I in Cu at 600 K / r2SCAN meta-GGA / grain boundary segregation free energy: -1.27 eV / strongest segregation energy: -1.49 eV / change in crystal volume due to one solute atom: 16.4 Å^3
beryllium in nickel at 600 K / r2SCAN meta-GGA / grain boundary segregation free energy: -0.396 eV / strongest segregation energy: -0.527 eV / change in crystal volume due to one solute atom: -2.74 Å^3
germanium in aluminum at 900 K / r2SCAN meta-GGA / grain boundary segregation free energy: -0.377 eV / strongest segregation energy: -0.427 eV / change in crystal volume due to one solute atom: 1.99 Å^3
copper in platinum at 900 K / r2SCAN meta-GGA / grain boundary segregation free energy: 0.132 eV / strongest segregation energy: -0.037 eV / change in crystal volume due to one solute atom: -3.27 Å^3
Pd in Cu at 900 K / r2SCAN meta-GGA / grain boundary segregation free energy: -0.185 eV / strongest segregation energy: -0.374 eV / change in crystal volume due to one solute atom: 4.03 Å^3
Li in Cu at 650 K / r2SCAN meta-GGA / grain boundary segregation free energy: -0.238 eV / strongest segregation energy: -0.238 eV / change in crystal volume due to one solute atom: 0.374 Å^3
iron in copper at 400 K / r2SCAN meta-GGA / grain boundary segregation free energy: -0.127 eV / strongest segregation energy: -0.138 eV / change in crystal volume due to one solute atom: 1.30 Å^3
iridium in copper at 750 K / r2SCAN meta-GGA / grain boundary segregation free energy: -0.123 eV / strongest segregation energy: -0.261 eV / change in crystal volume due to one solute atom: 3.79 Å^3
La in Cu at 500 K / r2SCAN meta-GGA / grain boundary segregation free energy: -1.93 eV / strongest segregation energy: -2.42 eV / change in crystal volume due to one solute atom: 22.4 Å^3
zinc in copper at 400 K / r2SCAN meta-GGA / grain boundary segregation free energy: -0.122 eV / strongest segregation energy: -0.183 eV / change in crystal volume due to one solute atom: 1.91 Å^3
Sr in Ag at 550 K / r2SCAN meta-GGA / grain boundary segregation free energy: -0.873 eV / strongest segregation energy: -1.09 eV / change in crystal volume due to one solute atom: 18.2 Å^3
Be in Pt at 800 K / r2SCAN meta-GGA / grain boundary segregation free energy: -0.081 eV / strongest segregation energy: -0.860 eV / change in crystal volume due to one solute atom: -4.96 Å^3
Tl in Ni at 550 K / r2SCAN meta-GGA / grain boundary segregation free energy: -0.948 eV / strongest segregation energy: -1.35 eV / change in crystal volume due to one solute atom: 10.9 Å^3
cadmium in silver at 450 K / r2SCAN meta-GGA / grain boundary segregation free energy: -0.088 eV / strongest segregation energy: -0.148 eV / change in crystal volume due to one solute atom: 2.56 Å^3
Co in Cu at 850 K / r2SCAN meta-GGA / grain boundary segregation free energy: -0.093 eV / strongest segregation energy: -0.074 eV / change in crystal volume due to one solute atom: 0.419 Å^3
Ga in Cu at 700 K / r2SCAN meta-GGA / grain boundary segregation free energy: -0.227 eV / strongest segregation energy: -0.296 eV / change in crystal volume due to one solute atom: 2.93 Å^3
yttrium in copper at 600 K / r2SCAN meta-GGA / grain boundary segregation free energy: -1.43 eV / strongest segregation energy: -1.65 eV / change in crystal volume due to one solute atom: 16.6 Å^3
sulfur in aluminum at 650 K / r2SCAN meta-GGA / grain boundary segregation free energy: -1.06 eV / strongest segregation energy: -1.35 eV / change in crystal volume due to one solute atom: 6.94 Å^3
palladium in aluminum at 800 K / r2SCAN meta-GGA / grain boundary segregation free energy: -0.353 eV / strongest segregation energy: -0.528 eV / change in crystal volume due to one solute atom: -3.66 Å^3
boron in copper at 450 K / r2SCAN meta-GGA / grain boundary segregation free energy: -1.50 eV / strongest segregation energy: -1.69 eV / change in crystal volume due to one solute atom: 10.3 Å^3
copper in aluminum at 600 K / r2SCAN meta-GGA / grain boundary segregation free energy: -0.311 eV / strongest segregation energy: -0.585 eV / change in crystal volume due to one solute atom: -5.44 Å^3
nitrogen in silver at 450 K / r2SCAN meta-GGA / grain boundary segregation free energy: -0.309 eV / strongest segregation energy: -0.578 eV / change in crystal volume due to one solute atom: 11.4 Å^3
beryllium in silver at 800 K / r2SCAN meta-GGA / grain boundary segregation free energy: -0.557 eV / strongest segregation energy: -0.863 eV / change in crystal volume due to one solute atom: -7.07 Å^3
Sb in Cu at 500 K / r2SCAN meta-GGA / grain boundary segregation free energy: -0.728 eV / strongest segregation energy: -1.09 eV / change in crystal volume due to one solute atom: 11.6 Å^3
lead in nickel at 600 K / r2SCAN meta-GGA / grain boundary segregation free energy: -1.08 eV / strongest segregation energy: -1.44 eV / change in crystal volume due to one solute atom: 11.8 Å^3
tantalum in copper at 800 K / r2SCAN meta-GGA / grain boundary segregation free energy: -0.552 eV / strongest segregation energy: -0.716 eV / change in crystal volume due to one solute atom: 7.86 Å^3
scandium in copper at 450 K / r2SCAN meta-GGA / grain boundary segregation free energy: -0.858 eV / strongest segregation energy: -0.983 eV / change in crystal volume due to one solute atom: 9.34 Å^3
iridium in nickel at 600 K / r2SCAN meta-GGA / grain boundary segregation free energy: -0.203 eV / strongest segregation energy: -0.434 eV / change in crystal volume due to one solute atom: 4.86 Å^3
tantalum in silver at 450 K / r2SCAN meta-GGA / grain boundary segregation free energy: -0.137 eV / strongest segregation energy: -0.176 eV / change in crystal volume due to one solute atom: 0.152 Å^3
O in Al at 750 K / r2SCAN meta-GGA / grain boundary segregation free energy: -0.282 eV / strongest segregation energy: -0.207 eV / change in crystal volume due to one solute atom: 9.61 Å^3
indium in copper at 400 K / r2SCAN meta-GGA / grain boundary segregation free energy: -0.603 eV / strongest segregation energy: -0.925 eV / change in crystal volume due to one solute atom: 9.81 Å^3
antimony in aluminum at 600 K / r2SCAN meta-GGA / grain boundary segregation free energy: -0.739 eV / strongest segregation energy: -1.02 eV / change in crystal volume due to one solute atom: 12.3 Å^3